DFT results

monoclinic BaAgAsTe3 (space group P21/m) by r2SCAN+rVV10 -> electrons per atom (filled shells, As 4p) 2.9, band centre from the valence band top (filled shells, As 4p) -4.35 eV, electrons per atom (filled shells, Te 5s) 1.9, band centre from the valence band top (filled shells, Te 5s) -10.94 eV, electrons per atom (filled shells, Te 5p) 4.7, band centre from the valence band top (filled shells, Te 5p) -2.45 eV
monoclinic MnGe2 (space group C2/m) by DFT-r2SCAN -> electrons per atom (filled shells, Mn 3d) 5.8, band centre from the Fermi level (filled shells, Mn 3d) -2.45 eV, electrons per atom (filled shells, Ge 4s) 1.5, band centre from the Fermi level (filled shells, Ge 4s) -8.22 eV, electrons per atom (filled shells, Ge 4p) 2.7, band centre from the Fermi level (filled shells, Ge 4p) -3.47 eV
orthorhombic YBi2SbO8 (space group Cmmm) by DFT-r2SCAN -> electrons per atom (filled shells, Y 4d) 1.1, band centre from the Fermi level (filled shells, Y 4d) -3.82 eV, electrons per atom (filled shells, Bi 6s) 1.5, band centre from the Fermi level (filled shells, Bi 6s) -9.05 eV, electrons per atom (filled shells, Bi 6p) 1.2, band centre from the Fermi level (filled shells, Bi 6p) -5.11 eV
tetragonal BaSr2MgO (space group P4/mmm) by r2SCAN+rVV10 -> electrons per atom (filled shells, Ba 5p) 5.9, band centre from the Fermi level (filled shells, Ba 5p) -14.10 eV, electrons per atom (filled shells, O 2p) 5.4, band centre from the Fermi level (filled shells, O 2p) -3.85 eV
orthorhombic Mn2FeIrP2 (space group Pmc21) by DFT-r2SCAN -> electrons per atom (filled shells, P 3p) 3.8, band centre from the Fermi level (filled shells, P 3p) -5.82 eV
rhombohedral K2MgZn3F12 (space group R-3m) by DFT-r2SCAN -> electrons per atom (filled shells, K 3p) 6.0, band centre from the Fermi level (filled shells, K 3p) -10.77 eV, electrons per atom (filled shells, Zn 3d) 9.7, band centre from the Fermi level (filled shells, Zn 3d) -4.24 eV, electrons per atom (filled shells, F 2p) 5.7, band centre from the Fermi level (filled shells, F 2p) -2.27 eV
cubic RbK2CoH6 (space group Fm-3m) by DFT-r2SCAN -> electrons per atom (filled shells, Rb 4p) 6.0, band centre from the valence band top (filled shells, Rb 4p) -11.69 eV, electrons per atom (filled shells, K 3p) 6.0, band centre from the valence band top (filled shells, K 3p) -14.13 eV, electrons per atom (filled shells, Co 3d) 8.0, band centre from the valence band top (filled shells, Co 3d) -0.59 eV
hexagonal Ti2Mn3Ga (space group P63/mmc) by DFT-r2SCAN -> electrons per atom (filled shells, Ti 3d) 2.9, band centre from the Fermi level (filled shells, Ti 3d) -1.33 eV, electrons per atom (filled shells, Mn 3d) 5.7, band centre from the Fermi level (filled shells, Mn 3d) -2.76 eV, electrons per atom (filled shells, Ga 4s) 1.3, band centre from the Fermi level (filled shells, Ga 4s) -7.29 eV
cubic NiCuAuZn (space group F-43m) by DFT-r2SCAN -> electrons per atom (filled shells, Zn 3d) 10, band centre from the Fermi level (filled shells, Zn 3d) -7.51 eV
BaZnP2O7 (space group P-1) by DFT-r2SCAN -> electrons per atom (filled shells, Ba 5p) 6.0, band centre from the valence band top (filled shells, Ba 5p) -10.00 eV, electrons per atom (filled shells, Zn 3d) 9.9, band centre from the valence band top (filled shells, Zn 3d) -3.90 eV, electrons per atom (filled shells, P 3p) 1.1, band centre from the valence band top (filled shells, P 3p) -5.12 eV
orthorhombic BaCdV2O7 (space group Pnma) by DFT-r2SCAN -> electrons per atom (filled shells, O 2p) 4.9, band centre from the valence band top (filled shells, O 2p) -1.91 eV
tetragonal Cr2NiRh (space group P4/mmm) by DFT-r2SCAN -> electrons per atom (filled shells, Cr 3d) 5.0, band centre from the Fermi level (filled shells, Cr 3d) -2.03 eV, electrons per atom (filled shells, Ni 3d) 8.8, band centre from the Fermi level (filled shells, Ni 3d) -2.05 eV, electrons per atom (filled shells, Rh 4d) 8.3, band centre from the Fermi level (filled shells, Rh 4d) -3.03 eV
monoclinic BaAg3Sb2 (space group C2/m) by r2SCAN+rVV10 -> electrons per atom (filled shells, Ba 5p) 6.0, band centre from the Fermi level (filled shells, Ba 5p) -13.93 eV, electrons per atom (filled shells, Ag 4d) 9.9, band centre from the Fermi level (filled shells, Ag 4d) -4.97 eV, electrons per atom (filled shells, Sb 5s) 1.7, band centre from the Fermi level (filled shells, Sb 5s) -9.56 eV
monoclinic La3Ga4Al7 (space group C2/m) by DFT-r2SCAN -> electrons per atom (filled shells, Ga 4p) 2.2, band centre from the Fermi level (filled shells, Ga 4p) -3.29 eV, electrons per atom (filled shells, Al 3p) 1.9, band centre from the Fermi level (filled shells, Al 3p) -3.55 eV
tetragonal Ba2Ni4Ga3Si (space group P-4m2) by DFT-r2SCAN -> electrons per atom (filled shells, Ga 4p) 2.5, band centre from the Fermi level (filled shells, Ga 4p) -2.52 eV, electrons per atom (filled shells, Si 3p) 3.1, band centre from the Fermi level (filled shells, Si 3p) -3.15 eV
triclinic BaCdAs2O7 (space group P-1) by DFT-r2SCAN -> electrons per atom (filled shells, Ba 5p) 5.9, band centre from the valence band top (filled shells, Ba 5p) -9.89 eV, electrons per atom (filled shells, Cd 4d) 9.9, band centre from the valence band top (filled shells, Cd 4d) -5.82 eV, electrons per atom (filled shells, As 4s) 0.5, band centre from the valence band top (filled shells, As 4s) -8.20 eV